Simulation summary

Crystal; Symmetry; Case; Method; Result
IrTi4Al5; P4/mmm; -; PET-OMat-S (machine-learned potential); "elastic constant C44 110.1 GPa; polycrystalline Poisson's ratio ν (Hill average) 0.258; isotropic aggregate VP 6.283 km s⁻¹; transverse sound velocity vt of the polycrystalline aggregate 3.588 km s⁻¹; elastic-constant Debye temperature TD 472.6 K"
Ti2FeCo9; P4/mmm; -; PET-OMat-S (machine-learned potential); "elastic constant C44 120.6 GPa; polycrystalline Poisson's ratio ν (Hill average) 0.284; isotropic aggregate VP 5.570 km s⁻¹; transverse sound velocity vt of the polycrystalline aggregate 3.057 km s⁻¹; elastic-constant Debye temperature TD 451.3 K"
CSe2; Pa-3; -; r²SCAN+D3(BJ); "elastic constant C44 4.11 GPa; polycrystalline Poisson's ratio ν (Hill average) 0.295"
ZnGeO3; R32; on the lattice of NiGeO3; rigid-ion Morse (force field); "elastic constant C44 82.65 GPa; polycrystalline Poisson's ratio ν (Hill average) 0.293; isotropic aggregate VP 7.048 km s⁻¹; transverse sound velocity vt of the polycrystalline aggregate 3.814 km s⁻¹; elastic-constant Debye temperature TD 595.1 K"
AgAl2S4; P-42m; -; MACE-MPA-0 (machine-learned potential); "elastic constant C44 18.06 GPa; polycrystalline Poisson's ratio ν (Hill average) 0.321"
HfZr3Sb2As2; P3m1; -; SevenNet-0 (machine-learned potential); "elastic constant C44 53.65 GPa; polycrystalline Poisson's ratio ν (Hill average) 0.377; isotropic aggregate VP 4.070 km s⁻¹; transverse sound velocity vt of the polycrystalline aggregate 1.810 km s⁻¹; elastic-constant Debye temperature TD 215.7 K"
CdHg5SSe5; P3m1; -; Stillinger-Weber (force field); "elastic constant C44 19.22 GPa; polycrystalline Poisson's ratio ν (Hill average) 0.323; isotropic aggregate VP 3.258 km s⁻¹; transverse sound velocity vt of the polycrystalline aggregate 1.667 km s⁻¹; elastic-constant Debye temperature TD 184.1 K"
HfPdNiGa; F-43m; on the lattice of TiPdNiGa; PBEsol; "elastic constant C44 39.11 GPa; maximum site-projected spin moment 0.000 Bohr magnetons; polycrystalline Poisson's ratio ν (Hill average) 0.448; isotropic aggregate VP 4.812 km s⁻¹; transverse sound velocity vt of the polycrystalline aggregate 1.476 km s⁻¹; elastic-constant Debye temperature TD 210.0 K"
FrKNaBi; P-3m1; -; PBEsol; "elastic constant C44 7.23 GPa; polycrystalline Poisson's ratio ν (Hill average) 0.237; isotropic aggregate VP 2.030 km s⁻¹; transverse sound velocity vt of the polycrystalline aggregate 1.192 km s⁻¹; elastic-constant Debye temperature TD 111.5 K"
LiBa2AgAs2; P-6m2; -; PET-OMAD-S (machine-learned potential); "elastic constant C44 27.97 GPa; polycrystalline Poisson's ratio ν (Hill average) 0.230; isotropic aggregate VP 3.793 km s⁻¹; transverse sound velocity vt of the polycrystalline aggregate 2.247 km s⁻¹; elastic-constant Debye temperature TD 248.1 K"
NaCd2InSe4; I-42m; -; PET-OMAD-S+D3(BJ) (machine-learned potential); "elastic constant C44 12.37 GPa; polycrystalline Poisson's ratio ν (Hill average) 0.409; isotropic aggregate VP 3.344 km s⁻¹; transverse sound velocity vt of the polycrystalline aggregate 1.310 km s⁻¹; elastic-constant Debye temperature TD 145.5 K"
Ba2Zn7Al; P-4m2; -; SevenNet-0 (machine-learned potential); "elastic constant C44 14.08 GPa; polycrystalline Poisson's ratio ν (Hill average) 0.370; isotropic aggregate VP 2.999 km s⁻¹; transverse sound velocity vt of the polycrystalline aggregate 1.364 km s⁻¹; elastic-constant Debye temperature TD 161.9 K"